MgPd$_{2}$Sn$_{2}$ (P$\bar{3}$m1) by r²SCAN => total magnetic moment per atom 0.00 μB per atom
ZrNi$_{15}$Sn$_{4}$ (P4/mmm) by r²SCAN => total magnetic moment per atom 0.00 μB per atom
Fe$_{9}$Co$_{7}$ (Pm$\bar{3}$m) by r²SCAN => total magnetic moment per atom 2.41 μB per atom
cubic lithium bismuthide by r²SCAN => total magnetic moment per atom 0.00 μB per atom
LiC$_{5}$H$_{3}$O$_{4}$N$_{2}$·H$_{2}$O (P1) by r²SCAN => total magnetic moment per atom 0.00 μB per atom
FeRh$_{10}$B$_{3}$ (Fm$\bar{3}$m) by r²SCAN => total magnetic moment per atom 0.58 μB per atom
Cu$_{2}$Au$_{5}$ (I4/mmm) by r²SCAN => total magnetic moment per atom 0.00 μB per atom
YRhGe (Pnma) by r²SCAN => total magnetic moment per atom 0.00 μB per atom
Mg2Cd3TeS4 (P1) by r²SCAN => total magnetic moment per atom 0.00 μB per atom
Hg3AsBr3 (P-3m1) by r2SCAN+rVV10 => total magnetic moment per atom 0.00 μB per atom
Mg14AlBi (P-6m2, no. 187) by r²SCAN => total magnetic moment per atom 0.00 μB per atom
Mn5Ga2Si (I4/mmm) by r²SCAN (remark: the magnetic order is undecided) => total magnetic moment per atom 0.84 μB per atom